| Compound | Symmetry | System | Theory | Remark | Isotropic ⁹¹Zr hyperfine coupling a [MHz] |
|---|---|---|---|---|---|
| baddeleyite (ZrO$_{2}$) | - | Ca–Ta defect pair (Ca$_{Zr}$–Ta$_{Zr}$), charge 0, spin 1/2, about C1 symmetry, nucleus: Zr with 7 O at 2.04 to 2.27 Å, 2.13 Å from the atom with the most spin | hybrid DFT (HSE06) | this charge is never the stable one; the isotropic part is numerically unsure by about 3 MHz; the isotropic part lacks core polarization | 11.9 |
| α-quartz SiO$_{2}$ | P3$_{2}$21, #154 | Sn–Zr defect pair (Sn$_{Si}$–Zr$_{Si}$), charge +1, spin 1/2, about C1 symmetry, nucleus: Zr with 6 O at 1.89 to 2.74 Å, part of the defect, 2.33 Å from the atom with the most spin | r²SCAN on HSE06 geometries | the isotropic part is numerically unsure by about 3 MHz; the isotropic part lacks core polarization; in a test radical the isotropic part was over 25% off the all-electron value | 12.9 |
| HfZrO$_{4}$ | Pc, #7 | C–W defect pair (C$_{O}$–W$_{Hf}$), polar orthorhombic phase, Hf and Zr in alternate (001) planes, charge +1, spin 1/2, on the O site with 2 Hf and 1 Zr at a mean 2.11 Å, about C1 symmetry, nucleus: Zr with 6 O at 2.03 to 2.26 Å and 1 C at 2.36 Å, 2.36 Å from the atom with the most spin | DD-PBE0 on HSE06 geometries | hardly checked against measurements for such a metal; this charge is never the stable one; the isotropic part is numerically unsure by about 3 MHz; the isotropic part lacks core polarization | 3.66 |
| 2H-AlN | - | Zr–N defect pair (Zr$_{Al}$–N$_{i}$), charge -1, spin 1/2, about C1 symmetry, nucleus: Zr with 5 N at 2.04 to 2.13 Å, part of the defect, 2.04 Å from the atom with the most spin | hybrid DFT (HSE06) | this charge is never the stable one; the isotropic part is numerically unsure by about 3 MHz; the isotropic part lacks core polarization | 20.0 |
| α-Al$_{2}$O$_{3}$ | R$\bar{3}$c, #167 | Zn–Zr defect pair (Zn$_{Al}$–Zr$_{Al}$), charge -1, spin 1/2, about C1 symmetry, nucleus: Zr with 6 O at 1.96 to 2.23 Å, part of the defect and with the most spin | PBEsol on HSE06 geometries | hardly checked against measurements for such a metal; much of the isotropic part may be the PAW potential's error; the isotropic part is numerically unsure by about 3 MHz; the orbital term is left out, and may be large; the isotropic part lacks core polarization | 98.9 |